Crystal & Space group & System & experiment & Theory & Remark & Result \\
\hline
C12H8FeN4S2 & C2/c & - & - & r2SCAN+rVV10 & - & hole effective mass along the c axis 1.1 m₀; mh* (∥ b) 8.5 m₀ \\
RhCaAs & I4/mmm & - & - & r2SCAN & - & unscreened Drude plasma frequency ħω_p 3.36 eV; minimum Drude plasma frequency over polarization directions 1.77 eV; lowest-energy plasmon 11.91 eV; solar absorptance of an opaque sample 52 %; daylight transmission at 10 nm thickness 34 %; width of the energy range where the principal components of Re ε differ in sign 0.05 eV \\
SnMnAg2Br6 & R-3 & - & - & r2SCAN+U+rVV10 & - & me* 1.30 m₀ \\
Zn2Rh4ZrMg & P4/mmm & - & - & r2SCAN & - & bulk modulus B 173 GPa \\
Ba5B4TeO14 & P4/mnc & - & - & r2SCAN & - & average Bader volume of Ba 23.5 Å3; average Bader volume of B 1.6 Å3; average Bader volume of Te 8.6 Å3; average Bader volume of O 15.1 Å3 \\
Ni6RhCu & Fmmm & - & - & r2SCAN & - & EFG Vzz (Rh) 1.91 ×10²¹ V/m²; rhodium electric field gradient (EFG) asymmetry parameter 0.87; EFG Vzz (Cu) 0.97 ×10²¹ V/m²; copper electric field gradient (EFG) asymmetry parameter 0.65; size of the Cu NMR quadrupolar coupling CQ 5.14 MHz; highest zero-field quadrupole resonance frequency of the Cu nuclei 2.75 MHz \\
RhScSi2 & Pnma & - & - & r2SCAN & - & density of states at the Fermi level 0.17 per eV per atom \\
Zn3IrLa2 & Cm & 193Ir Mössbauer spectrum & - & r2SCAN & - & isomeric shift of iridium referred to Ir metal 1.31 mm/s \\
AuPd2La3 & R-3c & - & - & r2SCAN & - & La 5d contribution to N(EF) in states per eV per La atom 1.14; La 4f contribution to N(EF) in states per eV per La atom 0.14; Pd 4d contribution to N(EF) in states per eV per Pd atom 0.095; Au 5d contribution to N(EF) in states per eV per Au atom 0.063 \\
In3AgPdIrY3 & P-6 & - & - & r2SCAN & - & elastic modulus c11 141 GPa; elastic modulus c12 63.7 GPa; elastic modulus c13 76.7 GPa; elastic modulus c33 111 GPa; elastic modulus c44 52.5 GPa \\
Al3InAg4Ca2 & P-4m2 & - & - & r2SCAN & metallic, and in good metals electrons carry most of the heat & Pugh's ductility index (B/G) 3.19; longitudinal wave speed cL 4.15 km s⁻¹; transverse sound velocity 1.95 km s⁻¹; average speed of sound 2.19 km s⁻¹; Debye temperature TD 235 K; minimum lattice thermal conductivity κ_min 0.58 W/(m K) \\
GaCr3N & P2_1/m & - & - & r2SCAN & - & ΔEf -0.3 eV per atom \\
Li3MnSiO4(CO3) & P21/m & - & - & r2SCAN+U & - & average Li Bader charge 0.91 e; average Mn Bader charge 1.88 e; average Si Bader charge 3.31 e; average C Bader charge 2.35 e; average O Bader charge -1.47 e \\
PtNi3N & Pm-3m & - & - & r2SCAN & - & on-site magnetic moment m_Ni 0.43 Bohr magnetons; on-site magnetic moment m_Pt 0.29 Bohr magnetons \\
ScHf3Zr3 & P63/m & - & - & r2SCAN & - & average Sc Bader charge 1.18 e; average Hf Bader charge -0.42 e; average Zr Bader charge 0.03 e \\
YZn & Pnma & - & YZn (Pm-3m): bulk modulus 62 GPa & r2SCAN & - & shear modulus μ 32.5 GPa; E 83.2 GPa; Poisson's coefficient ν 0.28; crystal density 5.48 g/cm^3; bulk modulus B 62.3 GPa; AU 0.93 \\
Mg5Ag2Ga2 & C2/m & - & - & r2SCAN & - & absorption cross section per particle volume (C_abs/V) for a small sphere immersed in water, 400 to 700 nm 9.0 μm²/μm³; absorption cross section per particle volume (C_abs/V) for a small sphere immersed in water, 700 to 1350 nm 3.2 μm²/μm³ \\
PtNiF2 & R-3m & - & - & r2SCAN+U+rVV10 & elastically unstable & elastic modulus c11 170 GPa; elastic modulus c12 78.7 GPa; elastic modulus c13 11.1 GPa; elastic modulus c33 41.3 GPa; elastic modulus c44 -2.7 GPa; elastic modulus c14 0.3 GPa \\
PuYO5 & C2/c & - & - & r2SCAN & - & magnetic moment 0.0 μ_B/atom \\
Zn4RuSc5 & P4/mmm & - & - & r2SCAN & - & unscreened Drude plasma frequency ħω_p 4.55 eV; lowest-energy plasmon 13.29 eV; solar absorptance of an opaque sample 48 %; daylight transmission at 10 nm thickness 31 %; width of the energy range where the principal components of Re ε differ in sign 0.00 eV; average interband ε₂ between 800 and 2500 nm 12 \\
Ta3Zr4 & P6/mmm & - & - & r2SCAN & - & average Bader volume of Zr 18.9 Å3; average Bader volume of Ta 23.7 Å3 \\
Nb3Sr2KO9 & P-3m1 & - & - & r2SCAN & - & real dielectric function ε1(633 nm) -0.31; imaginary part of the relative permittivity at 633 nm 0.23 \\
PtPdYSi2 & P4/nmm & - & - & r2SCAN & - & CIE 1976 lightness 72; CIELAB a* 1; b* coordinate in CIELAB colour space 8; C*ab 8 \\
CaN & C2/m & - & - & r2SCAN & - & nitrogen 2p occupation number per atom 4.3; band center ε_2p − E_VBM of occupied N states -2.57 eV \\
SrRbAs & P4/nmm & - & - & r2SCAN+rVV10 & - & me* 0.26 m₀ \\
WMoCo6 & Pmm2 & - & - & r2SCAN & - & W 5d contribution to N(EF) in states per eV per W atom 0.42; Mo 4d contribution to N(EF) in states per eV per Mo atom 0.51; Co 3d contribution to N(EF) in states per eV per Co atom 0.79 \\
Sr2Pd6SiB & R-3m & - & - & r2SCAN & - & average interband ε₂ between 800 and 2500 nm 32 \\
Zr6ON2 & Pnnm & - & - & r2SCAN & - & reflectance at 450 nm 44 %; reflectance at 550 nm 45 %; reflectance at 633 nm 48 %; reflectance at 650 nm 48 % \\
SnPdHo & Pnma & - & - & r2SCAN & - & Ho 5d contribution to N(EF) in states per eV per Ho atom 0.53; Pd 4d contribution to N(EF) in states per eV per Pd atom 0.20; Sn 5s contribution to N(EF) in states per eV per Sn atom 0.021; Sn 5p contribution to N(EF) in states per eV per Sn atom 0.41 \\
Ir4ZrSi2 & Pnma & - & - & r2SCAN & - & unscreened plasma frequency 2.21 eV; √⟨v_F²⟩ 2.35 ×10⁵ m/s; product of resistivity and mean free path 27.5 ×10⁻¹⁶ Ω m²; minimum plasma frequency 1.58 eV; ωp,max 2.46 eV; resistivity–mean free path product along the best axis 20.7 ×10⁻¹⁶ Ω m² \\
Cs2KTlF6 & Fm-3m & - & - & r2SCAN shifted to the HSE06 gap & - & long-wavelength index of refraction 1.52; ε∞ 2.30; n(589 nm) 1.53; Abbe coefficient 63; optical absorption edge at 1 μm⁻¹ (direct transitions only) 6.33 eV; computed onset–gap separation (E_onset − E_gap) 0.48 eV \\
SnAl4Au3La2 & P-4m2 & - & - & r2SCAN & - & average volume per atom 21 A^3/atom \\